Calculated properties

[rev-vdW-DF2] solid AlBi(tBu)3(Et)3, molecular crystal, space group P21/c, 4 formula units per primitive cell: mean Al–C bond distance = 2.038 Å, mean Bi–C bond distance = 2.279 Å, mean Al–Bi bond distance = 2.941 Å, shortest non-bonded C...H distance between molecules = 2.76 Å, closest intermolecular H···H contact = 2.23 Å, closest intermolecular C···C contact = 3.72 Å